Formula  Case  Method  Remark  Polar cation–anion off-centring along the film normal in cation layer 1 [Å]  Polar cation–anion off-centring along the film normal in cation layer 2 [Å]  Polar cation–anion off-centring along the film normal in cation layer 3 [Å]  Polar cation–anion off-centring along the film normal in cation layer 4 [Å]  Polar cation–anion off-centring along the film normal in cation layer 5 [Å]  Polar cation–anion off-centring along the film normal in cation layer 6 [Å]
ferroelectric Pca2_1 Hf₀.₅Zr₀.₅O₂(001) film sandwiched between Ti-terminated TiN(111) electrodes under short-circuit conditions  8 cation planes thick, ordered alloy, rock-salt TiN strained to fit the film, abrupt single-domain model, polarization counted from cubic fluorite, with W in place of all the outermost cations and 1 O added for each outermost cation at its top interface, polarized away from the top interface, planes counted from the interface that the polarization points away from  r2SCAN+rVV10  not checked against measurements; the film became distorted at an interface  -0.12  0.20  0.20  0.21  0.21  0.21
short-circuited Ru(0001)/Hf₀.₅Zr₀.₅O₂(111)/Ru(0001) capacitor with a polar Pca2_1 film  6 cation planes thick, ordered alloy, hcp Ru strained to fit the film, abrupt single-domain model, polarization counted from cubic fluorite, polarized from bottom to top, with one added O atom just under cation plane 6 from the bottom (by its place in the cubic fluorite), one per 45 Å², neutral cell, planes counted from the interface that the polarization points away from  r2SCAN+rVV10  not checked against measurements; the added atom left the layer that it was put in  0.17  0.20  0.19  0.20  0.19  0.22
Pt(111)/w-Al₀.₆₇Sc₀.₃₃N(0001)/Pt(111) capacitor in short circuit  8 cation planes thick, ordered alloy with zigzag chains of the rarer cation, fcc Pt strained to fit the film, abrupt single-domain model, with Ru in place of the metal of the electrode's first plane at its top interface, polarized away from the top interface, planes counted from the interface that the polarization points away from  r2SCAN+rVV10  not checked against measurements; an electrode reconstructed  0.49  0.52  0.52  0.53  0.52  0.52
a shorted capacitor of wurtzite Al0.67Sc0.33N (0001) between Ti-ended TiN(111) electrodes  8 cation planes thick, ordered alloy with zigzag chains of the rarer cation, rock-salt TiN strained to fit the film, abrupt single-domain model, with Mo in place of the metal of the electrode's first plane at its top interface, polarized toward the top interface, planes counted from the interface that the polarization points away from  r2SCAN+rVV10  not checked against measurements; the electrode is strained by up to 5.6%  0.63  0.52  0.53  0.54  0.54  0.53